In-doped Rh(100) (one substitutional In in the topmost layer) by r2SCAN+rVV10 on rescaled rev-vdW-DF2 geometries (remark: the same calculation in rev-vdW-DF2 missed its lab check on pure metals) → substitutional incorporation energy (In source: gaseous InH3 minus 3/2 H2, Rh sink: crystalline Rh) -3.96 eV, E_seg (vs. equivalent site 3.7 Å deep, negative when this site is preferred) -1.58 eV
single Pt-for-Co substitution 0.9 Å under the mixed Co–Si termination of CoSi(100) by rev-vdW-DF2 (remark: this method missed its lab check on pure metals; the clean slab may be magnetic) → substitution energy ΔE_sub (Pt source: solid Pt, Co sink: bulk ferromagnetic Co) -0.12 eV
Mg in place of one Al atom 1.1 Å below the Al-terminated Al3Ta(110) surface by RPBE on rescaled rev-vdW-DF2 geometries (remark: the same calculation in rev-vdW-DF2 missed its lab check on pure metals) → E_f(Mg_Al) with respect to solid Mg and Al 0.89 eV, E_seg (vs. equivalent site 4.0 Å deep, negative when this site is preferred) -0.06 eV
single P-for-Al substitution 4.4 Å under the mixed Al–Ir termination of IrAl(110) by r2SCAN+rVV10 on rescaled rev-vdW-DF2 geometries (remark: the same calculation in rev-vdW-DF2 missed its lab check on pure metals) → substitutional incorporation energy (P source: gaseous PH3 minus 3/2 H2, Al sink: crystalline Al) 2.92 eV
Si_Ni antisite 3.8 Å below the Si-terminated NiSi2(111) surface by BEEF-vdW on rescaled rev-vdW-DF2 geometries (remark: the same calculation in rev-vdW-DF2 missed its lab check on pure metals) → substitution energy ΔE_sub (Si source: solid Si, Ni sink: bulk ferromagnetic Ni) 2.83 eV
F in place of one Ti atom 2.2 Å below the TiN(100) surface, structural relaxation displaces fluorine from the site by RPBE on rescaled rev-vdW-DF2 geometries (remark: the same calculation in rev-vdW-DF2 missed its lab check on pure metals; metastable, as a structure with a displaced host atom lies lower) → energy to replace one titanium atom with fluorine, referred to gaseous HF less half a molecule of H2 and to solid titanium 5.45 eV
Hf in place of one Nb atom 4.6 Å below the Nb(110) surface by BEEF-vdW on rescaled rev-vdW-DF2 geometries (remark: the same calculation in rev-vdW-DF2 missed its lab check on pure metals) → E_f(Hf_Nb) with respect to solid Hf and Nb 0.23 eV
Al(111) with one Al atom 4.7 Å below the surface replaced by Ge by rev-vdW-DF2 (remark: this method missed its lab check on pure metals) → E_f(Ge_Al) with respect to solid Ge and Al 0.40 eV
Pd-doped Ru(0001) (one substitutional Pd in the topmost layer) by BEEF-vdW on rescaled rev-vdW-DF2 geometries (remark: the same calculation in rev-vdW-DF2 missed its lab check on pure metals) → E_f(Pd_Ru) with respect to solid Pd and Ru -0.26 eV, E_seg (vs. equivalent site 4.2 Å deep, negative when this site is preferred) -0.78 eV
substitutional Ge at the Si site 3.8 Å below the Co/Si-terminated CoSi2(110) surface by rev-vdW-DF2 (remark: this method missed its lab check on pure metals) → E_f(Ge_Si) with respect to solid Ge and Si 0.69 eV
Ir(100) with one Ir atom 1.8 Å below the surface replaced by Ta by RPBE on rescaled rev-vdW-DF2 geometries (remark: the same calculation in rev-vdW-DF2 missed its lab check on pure metals; the real surface reconstructs, unlike this one) → E_f(Ta_Ir) with respect to solid Ta and Ir -2.41 eV, E_seg (vs. equivalent site 3.8 Å deep, negative when this site is preferred) -0.52 eV
Si-terminated (021) surface of C49-TiSi2 containing one C-on-Ti point defect at a depth of 4.2 Å, axes a < c < b, C relaxes off the site by RPBE on rescaled rev-vdW-DF2 geometries (remark: the same calculation in rev-vdW-DF2 missed its lab check on pure metals; the real surface would probably be partly covered by its own adatoms) → ΔE_sub for C replacing Ti, with μ(C) = E(CH4, gas) − 2 E(H2, gas) and μ(Ti) = E(solid Ti) per atom 5.63 eV, E_seg (vs. equivalent site 4.5 Å deep, negative when this site is preferred) -0.16 eV
single I_Si defect 0.5 Å beneath the Si-terminated t-WSi2(112) surface, structural relaxation displaces iodine from the site by RPBE on rescaled rev-vdW-DF2 geometries (remark: the same calculation in rev-vdW-DF2 missed its lab check on pure metals) → energy to replace one silicon atom with iodine, referred to gaseous HI less half a molecule of H2 and to solid silicon -0.16 eV, E_seg (vs. equivalent site 4.4 Å deep, negative when this site is preferred) -4.99 eV
Ti in place of one Si atom 0.6 Å below the Si-terminated hexagonal MoSi2(10-11) surface by rev-vdW-DF2 (remark: this method missed its lab check on pure metals) → E_f(Ti_Si) with respect to solid Ti and Si 0.04 eV, E_seg (vs. equivalent site 4.5 Å deep, negative when this site is preferred) -0.45 eV
single Si-for-Al substitution 4.2 Å under the mixed Al–Ru termination of RuAl(110) by rev-vdW-DF2 (remark: this method missed its lab check on pure metals) → E_f(Si_Al) with respect to solid Si and Al -0.36 eV
single Sb-for-Ni substitution 0.3 Å under the mixed Ni–Si termination of NiSi(111), off-site relaxation of Sb, indices for a cell with b < a < c by r2SCAN+rVV10 on rescaled rev-vdW-DF2 geometries (remark: the same calculation in rev-vdW-DF2 missed its lab check on pure metals) → substitution energy of Sb for Ni (Sb referenced to gas-phase SbH3 minus 3/2 H2, Ni to ferromagnetic bulk Ni) -0.90 eV
Si in place of one Ir atom 3.5 Å below the Si-terminated IrSi(011) surface, axes b < a < c by rev-vdW-DF2 (remark: this method missed its lab check on pure metals; a whole plane shifted sideways, so it may depend on the slab's size) → E_f(Si_Ir) with respect to solid Si and Ir 1.32 eV
C_Nb defect 1.2 Å beneath the Si-terminated (10-12) surface of NbSi2, structural relaxation displaces carbon from the site by rev-vdW-DF2 (remark: this method missed its lab check on pure metals; metastable, as the impurity lies over 1 eV lower away from the site) → ΔE_sub for C replacing Nb, with μ(C) = E(CH4, gas) − 2 E(H2, gas) and μ(Nb) = E(solid Nb) per atom 5.67 eV, E_seg (vs. equivalent site 4.1 Å deep, negative when this site is preferred) -1.13 eV
N_Al in γ-TiAl(110) (Al termination, depth 5.5 Å), Miller indices refer to the four-atom cell, N relaxes away from the lattice site by r2SCAN+rVV10 on rescaled rev-vdW-DF2 geometries (remark: the same calculation in rev-vdW-DF2 missed its lab check on pure metals; the slab may have a lower magnetic state) → substitutional incorporation energy (N source: gaseous NH3 minus 3/2 H2, Al sink: crystalline Al) 0.97 eV
Cu(100) with one Cu atom 5.4 Å below the surface replaced by Pt by RPBE on rescaled rev-vdW-DF2 geometries (remark: the same calculation in rev-vdW-DF2 missed its lab check on pure metals) → E_f(Pt_Cu) with respect to solid Pt and Cu -0.61 eV
Ag_Pt defect 1.0 Å beneath the Si-terminated (011) surface of PtSi, off-site relaxation of Ag, indices for a cell with b < a < c by rev-vdW-DF2 (remark: this method missed its lab check on pure metals) → E_f(Ag_Pt) with respect to solid Ag and Pt 1.71 eV, E_seg (vs. equivalent site 4.0 Å deep, negative when this site is preferred) -0.36 eV
W(100) with one W atom 4.6 Å below the surface replaced by Mo by r2SCAN+rVV10 on rescaled rev-vdW-DF2 geometries (remark: the same calculation in rev-vdW-DF2 missed its lab check on pure metals) → E_f(Mo_W) with respect to solid Mo and W -0.04 eV
F in place of one Si atom 5.6 Å below the Si-terminated ZrSi2(021) surface, axes c < a < b by RPBE on rescaled rev-vdW-DF2 geometries (remark: the same calculation in rev-vdW-DF2 missed its lab check on pure metals) → energy to replace one silicon atom with fluorine, referred to gaseous HF less half a molecule of H2 and to solid silicon 1.48 eV
substitutional As at the Sc site 4.9 Å below the Al/Sc-terminated Al3Sc(111) surface, structural relaxation displaces arsenic from the site by r2SCAN+rVV10 on rescaled rev-vdW-DF2 geometries (remark: the same calculation in rev-vdW-DF2 missed its lab check on pure metals) → substitutional incorporation energy (As source: gaseous AsH3 minus 3/2 H2, Sc sink: crystalline Sc) 2.68 eV